Computed values

Mg2Rh2In (Immm, No. 71) by r2SCAN -> V/N 17.8 A^3/atom